Calculated properties

[r2SCAN+rVV10] Cs3AuI2 (space group P-3m1): net magnetic moment = 0.00 μB/atom
[r2SCAN+rVV10] B8 beryllium telluride: net magnetic moment = 0.00 μB/atom
[r2SCAN+rVV10] BiTaSe2 (space group P-6m2): net magnetic moment = 0.00 μB/atom
[r2SCAN] AcAl2N3 (space group Cmc21): net magnetic moment = 0.00 μB/atom
[r2SCAN] La2ThAlC (space group P4/mmm): net magnetic moment = 0.00 μB/atom
[r2SCAN+rVV10] GaRuO4 (space group P21/c): net magnetic moment = 0.00 μB/atom
[r2SCAN+U] Ni4Ta2O9 (space group P-3c1): net magnetic moment = 0.00 μB/atom
[r2SCAN+rVV10] KLi2Sb (space group Fm-3m): net magnetic moment = 0.00 μB/atom
[r2SCAN] MgVOsIr (space group P4mm) (remark: the magnetic order is undecided): net magnetic moment = 0.00 μB/atom
[r2SCAN] Fe10GaB3 (space group Fm-3m): net magnetic moment = 1.68 μB/atom
[r2SCAN] HfHg (space group P21/m): net magnetic moment = 0.00 μB/atom
[r2SCAN+rVV10] Mg4HgS5 (space group I4/m): net magnetic moment = 0.00 μB/atom
[r2SCAN] Sr2Cd2P2Se (space group R-3m): net magnetic moment = 0.00 μB/atom
[r2SCAN] Ba2Nb4O7 (space group P4/mmm): net magnetic moment = 0.00 μB/atom
[HSEsol] NbOsSb (space group F-43m): net magnetic moment = 0.00 μB/atom
[PBEsol] Mo3N4 (space group Pm-3m): net magnetic moment = 0.00 μB/atom
[r2SCAN+rVV10] Ca3Sc8In3S16 (space group P63/mmc): net magnetic moment = 0.00 μB/atom
[r2SCAN] BaSc8As4Se6 (space group Cmcm): net magnetic moment = 0.00 μB/atom
[r2SCAN] BaZrTi5O3N5 (space group I4/mmm): net magnetic moment = 0.00 μB/atom
[HSE06] scheelite-type scandium orthovanadate (space group I41/a): net magnetic moment = 0.00 μB/atom
[r2SCAN+rVV10] LiSnN (space group P63mc): net magnetic moment = 0.00 μB/atom
[r2SCAN] LaPd2Pb (space group Fm-3m): net magnetic moment = 0.00 μB/atom
[r2SCAN] Mo4GaB4 (space group P-4m2): net magnetic moment = 0.00 μB/atom
[r2SCAN] Ba10Ag9Te15 (space group Cm): net magnetic moment = 0.00 μB/atom